First-principles data

DFT-PBEsol gives the (001) facet of CoPt₅Ni₆ in Immm (5.6 Å thick film) a work function of 5.37 eV.
MS-B86bl predicts that the (101) facet of MgSc₃Au₂ in P4/mmm (13.0 Å thick film) has a work function of 3.57 eV.